DFT results

## free-standing (100) slab of tetragonal (P42/nmc) HfO₂ with 7 cation layers, indexed on a 3.6 × 3.6 × 5.2 Å cell, bare
r2SCAN+rVV10 results
remark: not checked against measurements
surface stress along the cell's 5.16 Å edge (positive if tensile): -2.61 N/m
surface stress perpendicular to the cell's 5.16 Å edge (positive if tensile): 8.11 N/m
magnitude of the shear surface stress along the cell's 5.16 Å edge: 0.03 N/m